Computed values

[HSE06] zinc blende Ge0.5Si0.5, copper atom occupying a germanium lattice site (Cu_Ge) (remark: this charge state isn't settled): distance from the Cu atom to its nearest neighbour, Si (charge +1) = 2.29 Å, displacement of the Cu atom from the lattice site (charge +1) = 0.14 Å